Crystal; Symmetry; Theory; Result
MgBeSiO4; R3; r2SCAN, at 300 K with vibrations; vibrationally corrected r²SCAN volume at room temperature 10.55 A^3/atom
Sn(TeO3)2; P21/c; r2SCAN+rVV10; mean atomic volume 15.7 A^3/atom